{"compound": "Zr4Rh7Ga6", "space_group": "Im-3m", "method": "r2SCAN meta-GGA", "d_NN(Rh–Ga) [Å]": 2.55, "d_NN(Zr–Rh) [Å]": 2.89}
{"compound": "Li4CoRuO6", "space_group": "C2", "method": "r²SCAN+U", "d_NN(Co–O) [Å]": 1.92, "d_NN(Ru–O) [Å]": 1.95, "d_NN(Li–O) [Å]": 2.02}
{"compound": "Pt2Cu5", "space_group": "C2/m", "method": "r2SCAN meta-GGA", "smallest copper–copper separation d_min [Å]": 2.50, "d_NN(Pt–Cu) [Å]": 2.56}
{"compound": "Ba3PaPu2O9", "space_group": "C2/m", "method": "r2SCAN meta-GGA", "d_NN(Pa–O) [Å]": 2.16, "d_NN(Pu–O) [Å]": 2.19, "d_NN(Ba–O) [Å]": 2.78}
{"compound": "KAuSn3", "space_group": "I4mm", "method": "r2SCAN meta-GGA", "d_NN(Au–Sn) [Å]": 2.72, "d_NN(K–Sn) [Å]": 3.69}
{"compound": "RbPbPS4", "space_group": "P212121", "method": "r²SCAN+rVV10", "d_NN(P–S) [Å]": 2.03, "d_NN(Pb–S) [Å]": 2.93, "d_NN(Rb–S) [Å]": 3.36}
{"compound": "AuZn5", "space_group": "Cm", "method": "r2SCAN meta-GGA", "smallest zinc–zinc separation d_min [Å]": 2.63, "d_NN(Au–Zn) [Å]": 2.67}
{"compound": "NdGdZn2As2O2", "space_group": "P4mm", "method": "r2SCAN meta-GGA", "d_NN(Gd–O) [Å]": 2.28, "d_NN(Nd–O) [Å]": 2.34, "d_NN(Zn–As) [Å]": 2.54}
{"compound": "YMn2P2", "space_group": "I4/mmm", "method": "r2SCAN meta-GGA", "d_NN(Mn–P) [Å]": 2.35, "d_NN(Y–P) [Å]": 3.03}
{"compound": "La6NiRu2Cl3", "space_group": "C2/m", "method": "r²SCAN+rVV10", "d_NN(La–Ru) [Å]": 2.81, "d_NN(La–Ni) [Å]": 2.85, "d_NN(La–Cl) [Å]": 3.20}
{"compound": "NbPd3Al2", "space_group": "P4/mmm", "method": "r2SCAN meta-GGA", "d_NN(Pd–Al) [Å]": 2.58, "d_NN(Nb–Pd) [Å]": 2.89}
{"compound": "TlFe2Se2", "space_group": "Cmcm", "method": "r2SCAN meta-GGA", "d_NN(Fe–Se) [Å]": 2.49, "d_NN(Tl–Se) [Å]": 3.31}
{"compound": "Na2ScPaSe4", "space_group": "P2/m", "method": "r2SCAN meta-GGA", "d_NN(Sc–Se) [Å]": 2.77, "d_NN(Pa–Se) [Å]": 2.87, "d_NN(Na–Se) [Å]": 2.93}
{"compound": "Ti8In", "space_group": "I4/mmm", "method": "r2SCAN meta-GGA", "smallest titanium–titanium separation d_min [Å]": 2.82, "d_NN(Ti–In) [Å]": 2.95}
{"compound": "Cu3Ag", "space_group": "C2/c", "method": "r2SCAN meta-GGA", "smallest copper–copper separation d_min [Å]": 2.53, "d_NN(Cu–Ag) [Å]": 2.57}
{"compound": "MgMnPt2", "space_group": "P4/mmm", "method": "r2SCAN meta-GGA", "d_NN(Mn–Pt) [Å]": 2.71, "d_NN(Mg–Pt) [Å]": 2.75}
{"compound": "Mn2Ni3Zn", "space_group": "P4/mmm", "method": "r2SCAN meta-GGA", "d_NN(Ni–Zn) [Å]": 2.49, "d_NN(Mn–Ni) [Å]": 2.50}
{"compound": "NaFe3V3O12", "space_group": "P1", "method": "r²SCAN+U", "d_NN(V–O) [Å]": 1.62, "d_NN(Fe–O) [Å]": 1.87, "d_NN(Na–O) [Å]": 2.26}
{"compound": "C10H10O6", "space_group": "P-1", "method": "r²SCAN+rVV10", "d_NN(H–O) [Å]": 0.99, "d_NN(C–H) [Å]": 1.08, "d_NN(C–O) [Å]": 1.21}
{"compound": "KNiScS3", "space_group": "P21/m", "method": "r2SCAN meta-GGA", "d_NN(Ni–S) [Å]": 2.24, "d_NN(Sc–S) [Å]": 2.53, "d_NN(K–S) [Å]": 3.16}
{"compound": "ScTaCo2Sb2", "space_group": "Pmn21", "method": "r2SCAN meta-GGA", "d_NN(Ta–Co) [Å]": 2.41, "d_NN(Co–Sb) [Å]": 2.51, "d_NN(Sc–Co) [Å]": 2.61}
{"compound": "Sc4RuGa12", "space_group": "Im-3m", "method": "r2SCAN meta-GGA", "d_NN(Ru–Ga) [Å]": 2.43, "smallest gallium–gallium separation d_min [Å]": 2.71, "d_NN(Sc–Ga) [Å]": 2.94}
{"compound": "scheelite-type YAsO4", "method": "r2SCAN meta-GGA", "d_NN(As–O) [Å]": 1.70, "d_NN(Y–O) [Å]": 2.34}
{"compound": "YRu3Ga2", "space_group": "P6/mmm", "method": "r2SCAN meta-GGA", "d_NN(Ru–Ga) [Å]": 2.54, "d_NN(Y–Ga) [Å]": 3.12}
{"compound": "ZnNiCrO4", "space_group": "Imma", "method": "r²SCAN+U", "d_NN(Cr–O) [Å]": 1.94, "d_NN(Zn–O) [Å]": 1.95, "d_NN(Ni–O) [Å]": 1.98}
{"compound": "Zr3NiPt2Zn3", "space_group": "P-62m", "method": "r2SCAN meta-GGA", "d_NN(Ni–Zn) [Å]": 2.48, "d_NN(Pt–Zn) [Å]": 2.70, "d_NN(Zr–Pt) [Å]": 2.78}
{"compound": "TlBCl4", "space_group": "P-421c", "method": "r²SCAN+rVV10", "d_NN(B–Cl) [Å]": 1.86, "d_NN(Tl–Cl) [Å]": 3.30}
{"compound": "Ti6CuGa5", "space_group": "Cmmm", "method": "r2SCAN meta-GGA", "d_NN(Ti–Ga) [Å]": 2.71, "d_NN(Cu–Ga) [Å]": 2.72}
{"compound": "C2H10K4N2OPbSe4", "space_group": "P-1", "method": "r²SCAN+rVV10", "d_NN(O–H) [Å]": 0.98, "d_NN(N–H) [Å]": 1.02, "d_NN(C–H) [Å]": 1.10, "d_NN(H–Se) [Å]": 2.38, "d_NN(Pb–Se) [Å]": 2.62, "d_NN(K–O) [Å]": 2.77}
{"compound": "Sr3Bi2V3O14", "space_group": "P-1", "method": "r2SCAN meta-GGA", "d_NN(V–O) [Å]": 1.67, "d_NN(Bi–O) [Å]": 2.10, "d_NN(Sr–O) [Å]": 2.51}
{"compound": "Zr2Ni3Si", "space_group": "R-3m", "method": "r2SCAN meta-GGA", "d_NN(Ni–Si) [Å]": 2.43, "d_NN(Zr–Ni) [Å]": 2.86}
{"compound": "WTeSe", "space_group": "P-6m2", "method": "r²SCAN+rVV10", "d_NN(W–Se) [Å]": 2.56, "d_NN(W–Te) [Å]": 2.70}